Calculated properties

r2SCAN+U run on NaNi2O4 (space group P2/m) (remark: the magnetic order is undecided) finished: largest atomic moment = 1.00 μB, magnetisation = 0.00 T, lead of parallel spins over the best other order = 0.0 meV per magnetic atom